Calculated properties

r2SCAN+rVV10 run on amorphous B23.7Mg12.9Si5O58.4 (remark: a learned potential made the glass) finished: constant-volume specific heat (harmonic approximation, 100 K) = 0.317 J g⁻¹ K⁻¹, constant-volume specific heat (harmonic approximation, 150 K) = 0.492 J g⁻¹ K⁻¹, constant-volume specific heat (harmonic approximation, 200 K) = 0.642 J g⁻¹ K⁻¹, constant-volume specific heat (harmonic approximation, 250 K) = 0.768 J g⁻¹ K⁻¹, constant-volume specific heat (harmonic approximation, 300 K) = 0.874 J g⁻¹ K⁻¹, constant-volume specific heat (harmonic approximation, 400 K) = 1.04 J g⁻¹ K⁻¹